DFT results

PBEsol run on Ga3Nb (I4/mmm), +0.75% biaxial strain in the (001) plane finished: DOS near EF (about ±0.2 eV) = 0.161 states/eV per atom, Fermi-surface average of vF = 3.425 10⁵ m/s, direction-averaged Drude plasma frequency = 2.308 eV, intraband plasma energy for polarisation parallel to the basal plane = 2.272 eV, Drude plasma energy ħω_p along the c axis = 2.378 eV, bulk resistivity × MFP, directional mean = 44.98 10⁻¹⁶ Ω m²